Simulation summary

Formula  Symmetry  Theory  Result
rhombohedral perovskite BiAlO3  -  WC  calculated smallest direct gap 2.914 eV
Pr2Mn3C6  Cmmm  DFT (PBE)  formation energy 0.25 eV per atom